DFT results

Calculations on ordered Sn0.25Ge0.25Si0.5O2 (space group Pmmm, no. 47) (+0.8% uniaxial strain along [010]) with HSE06@PBE yield a theoretical Eg (direct) of 4.207 eV.

With rev-vdW-DF2, we obtain for AgInAsI (space group R3m, no. 160) (-4.5% biaxial strain in the (11-20) plane, other dimensions held) a theoretical Eg (direct) of 0.262 eV.

With HSE06@PBE, we obtain for Mg3CTe (space group Pm-3m, no. 221) (-1.2% biaxial strain in the (001) plane) a theoretical Eg (direct) of 1.307 eV.

Measurements on unstrained ZnGeN2 (Pna21) find a band gap of 3.3 eV (approximate value). Calculations on orthorhombic zinc germanium nitride (-3% biaxial strain in the (001) plane) with PBEsol yield a theoretical Eg (direct) of 1.874 eV.